Calculated properties

| formula | space group | theory | remark | result |
|---|---|---|---|---|
| Nb3NiSi3 | C2/m | DFT (r2SCAN) | metallic, and in good metals electrons carry most of the heat | bulk-to-shear modulus ratio 1.96; longitudinal sound velocity vL 7.12 km s⁻¹; shear wave velocity 3.92 km s⁻¹; mean sound speed 4.37 km s⁻¹; Debye temperature 534 K; theoretical minimum κL 1.4 W/(m K) |
| Fe3O2(PO4)2 | P21/c | r2SCAN+U | - | valence-band separation Ev1 − Ev2 within the VBM spin channel 0.02 eV |